Compound & Space group & Case & Functional & Result \\
\hline
NbSn2S6 & P-3m1 & on the lattice of VSn2S6 & PBE+D3(BJ) & average nearest-neighbor distance ⟨d_NN⟩ 2.534 Å; Nb-site bond length averaged over the 6 nearest neighbours 2.509 Å \\
PdPtSe2S2 & - & 2D sheet, uniaxially strained by +2.25% along a shortest lattice vector, transverse dimensions unchanged & PBEsol & average nearest-neighbor distance ⟨d_NN⟩ 2.286 Å; thickness between the outermost atoms 1.593 Å; minimum distance from Se to its nearest neighbors 2.391 Å; longest Se–X distance (X = first-shell neighbor) 2.423 Å \\
ordered Sn0.5Ge0.5 & P3m1 & -3.6% uniaxial deformation along [0001], cell otherwise fixed & PBEsol & average nearest-neighbor distance ⟨d_NN⟩ 2.571 Å; minimum distance from Ge to its nearest neighbors 2.455 Å; longest Ge–X distance (X = first-shell neighbor) 2.619 Å \\
ordered PbS0.5Se0.5 & R-3m & +1.5% equibiaxial strain in (0001), other strain components zero & PBEsol & average nearest-neighbor distance ⟨d_NN⟩ 3.012 Å; minimum distance from S to its nearest neighbors 2.992 Å; longest S–X distance (X = first-shell neighbor) 2.992 Å \\
1T-VTe2 & P-3m1 & keeping the PtTe2 lattice & PBEsol & average nearest-neighbor distance ⟨d_NN⟩ 2.698 Å; V-site bond length averaged over the 6 nearest neighbours 2.698 Å \\
InBSb2 & P-4m2 & +2% equibiaxial strain in (001), other strain components zero & PBE & average nearest-neighbor distance ⟨d_NN⟩ 2.533 Å; minimum distance from Sb to its nearest neighbors 2.437 Å; longest Sb–X distance (X = first-shell neighbor) 2.437 Å \\
Ga2AlAs3 & Imm2 & +1.6% uniaxial deformation along [010], cell otherwise fixed & PBEsol & average nearest-neighbor distance ⟨d_NN⟩ 2.470 Å; minimum distance from As to its nearest neighbors 2.465 Å; longest As–X distance (X = first-shell neighbor) 2.486 Å \\
Ni5AuSn2 & Amm2 & keeping the Cu5AuSn2 lattice & PBEsol & average nearest-neighbor distance ⟨d_NN⟩ 2.644 Å; Ni-site bond length averaged over the 12 nearest neighbours 2.746 Å \\
LaNdO3 & P3m1 & +1.6% equibiaxial strain in (0001), other strain components zero & LDA & average nearest-neighbor distance ⟨d_NN⟩ 2.366 Å; minimum distance from O to its nearest neighbors 2.281 Å; longest O–X distance (X = first-shell neighbor) 3.073 Å \\
GeTi2VO8 & Cmm2 & keeping the HfTi2VO8 lattice & PBE & average nearest-neighbor distance ⟨d_NN⟩ 1.932 Å; Ge-site bond length averaged over the 6 nearest neighbours 1.972 Å \\
PdCuTi4 & P4/mmm & keeping the PdCuAl4 lattice & PBE & average nearest-neighbor distance ⟨d_NN⟩ 2.534 Å; Ti-site bond length averaged over the 10 nearest neighbours 2.791 Å \\
ScPb2BiS6 & Fm-3m & keeping the ScPb2TaS6 lattice & PBEsol & average nearest-neighbor distance ⟨d_NN⟩ 2.589 Å; Bi-site bond length averaged over the 6 nearest neighbours 2.470 Å \\
MnI2 & C2/m & +1.6% uniaxial deformation along [010], cell otherwise fixed & rev-vdW-DF2 & average nearest-neighbor distance ⟨d_NN⟩ 2.891 Å; minimum distance from Mn to its nearest neighbors 2.891 Å; longest Mn–X distance (X = first-shell neighbor) 2.894 Å \\
WO3 & Pm-3m & +1.5% equibiaxial strain in (110), other strain components zero & PBEsol & average nearest-neighbor distance ⟨d_NN⟩ 1.918 Å; minimum distance from W to its nearest neighbors 1.915 Å; longest W–X distance (X = first-shell neighbor) 1.929 Å \\
monoclinic CsH2PO4 & P2_1/m & +1.5% equibiaxial strain in (001), other strain components zero & PBE & average nearest-neighbor distance ⟨d_NN⟩ 1.489 Å; minimum distance from O to its nearest neighbors 1.015 Å; longest O–X distance (X = first-shell neighbor) 1.602 Å \\
Mg3CdF8 & Cmmm & +4.5% uniaxial strain along [100], other dimensions held & PBEsol & average nearest-neighbor distance ⟨d_NN⟩ 2.046 Å; minimum distance from Mg to its nearest neighbors 2.032 Å; longest Mg–X distance (X = first-shell neighbor) 2.069 Å \\
Ti5CN4 & C2/m & +1.5% shear deformation between [001] and [010] & r2SCAN & average nearest-neighbor distance ⟨d_NN⟩ 2.104 Å; minimum distance from C to its nearest neighbors 2.096 Å; longest C–X distance (X = first-shell neighbor) 2.123 Å \\
Bi2Te3 & - & 2D sheet, both in-plane lattice constants changed by -1% & PBE & average nearest-neighbor distance ⟨d_NN⟩ 3.114 Å; thickness between the outermost atoms 7.649 Å; minimum distance from Bi to its nearest neighbors 3.074 Å; longest Bi–X distance (X = first-shell neighbor) 3.277 Å \\
IrNiSi2 & Pmn21 & +0.75% shear strain between [100] and [001] & r2SCAN & average nearest-neighbor distance ⟨d_NN⟩ 2.350 Å; minimum distance from Ir to its nearest neighbors 2.345 Å; longest Ir–X distance (X = first-shell neighbor) 2.907 Å \\
KO4I & F-43m & keeping the RbO4I lattice & PBE & average nearest-neighbor distance ⟨d_NN⟩ 2.119 Å; K-site bond length averaged over the 12 nearest neighbours 3.547 Å \\
Au3Ag2In2Sb3 & C2/m & on the lattice of Au3Ag2In2Bi3 & PBEsol & average nearest-neighbor distance ⟨d_NN⟩ 2.830 Å; mean radius of the first coordination shell around the antimony site 3.324 Å \\
LiPd & Pm-3m & keeping the MgPd lattice & PBE & average nearest-neighbor distance ⟨d_NN⟩ 2.761 Å; Li-site bond length averaged over the 8 nearest neighbours 2.761 Å \\
TaNbO2Se2 & - & sheet & PBE & average nearest-neighbor distance ⟨d_NN⟩ 2.270 Å; thickness between the outermost atoms 3.392 Å; length of lattice vector a 3.235 Å; unit-cell edge length b 5.576 Å; O-site bond length averaged over the 3 nearest neighbours 2.101 Å \\
Ba3SrNb2O9 & P6_3/mmc & +1.5% uniaxial deformation along [1-100], cell otherwise fixed & PBEsol & average nearest-neighbor distance ⟨d_NN⟩ 2.156 Å; minimum distance from O to its nearest neighbors 1.877 Å; longest O–X distance (X = first-shell neighbor) 2.164 Å \\